Within r2SCAN, tantalum-site molybdenum in Ta4V3Rh (P4/mmm) (1 out of 16) is found to have a mean density of states in a window of roughly ±0.4 eV centred on EF of 1.021 states/eV per atom.

Within PBEsol+DMFT, Fe8Co (I4/mmm) is found to have a largest lasting magnetic moment of any d shell in the paramagnetic regime of 2.015 Bohr magnetons and a largest instantaneous d-electron local moment of 2.474 Bohr magnetons.

Within r2SCAN, the (1 0 1) face of Ta5Ga3 (I4/mcm) (slab thickness = 11.3 Å) is found to have a mean density of states in a window of roughly ±0.2 eV centred on EF of 0.752 states/eV per atom.

A neutral yttrium-site vacancy (next to 4 Cu, 3 Ga and 1 Zn) in Y4Cu2ZnGa (R-3m) (32-atom host supercell, chemical potentials taken from the elemental phases) was studied in r2SCAN+SOC (remark: doubtful: it includes the strain energy of another functional's geometry), where its formation enthalpy equals 2.29 eV.

The (0 1 0) face of Fe2Co2Al7 (C2/m) (slab thickness = 3.7 Å) was studied in HSE03 (remark: doubtful: it includes the strain energy of another functional's geometry), where its surface energy γ equals 1.92 J/m².

ordered Sc0.5Ga0.5N (Cm) was studied in HSE06, where its minimum atomic pair distance r_min equals 1.893 Å.

Within LDA, Pt substituting for Al in Fe3Al (Fm-3m) (1 in 8) is found to have a mean density of states in a window of roughly ±0.4 eV centred on EF of 1.139 states/eV per atom, a DOS spin polarization near EF of -11.02 %, a net spin magnetisation per cell of 46.44 Bohr magnetons and a maximum local spin moment of 2.288 Bohr magnetons.

Within r2SCAN, a neutral titanium antisite on the hafnium site (next to 2 C and 4 N) in ordered Hf1.5Ti0.5CN (P4/mmm) (32-atom host supercell, chemical potentials taken from the elemental phases) is found to have a formation enthalpy of 0.38 eV.

Within r2SCAN, Ti7FeCo5 (Cm) (remark: doubtful) is found to have a mean density of states in a window of roughly ±0.4 eV centred on EF of 1.012 states/eV per atom, a DOS spin polarization near EF of -10.21 % and a maximum local spin moment of 2.428 Bohr magnetons.

A slab model of the (010) surface of MgSiPAs (approximately 8 Å in thickness, {110}-oriented with respect to the parent tetragonal axes) was studied in mBEEF, where its conduction band minimum below the vacuum level equals 4.39 eV.

Within PBEsol, a neutral gallium antisite on the magnesium site (site 4 of 5) in Mg14GaSn (P4/mmm) (supercell size: 32 atoms) is found to have a mean density of states in a window of roughly ±0.4 eV centred on EF of 0.423 states/eV per atom.

Within PBEsol, SrSc2In3 (P4/mmm) is found to have a mean density of states in a window of roughly ±0.2 eV centred on EF of 0.721 states/eV per atom.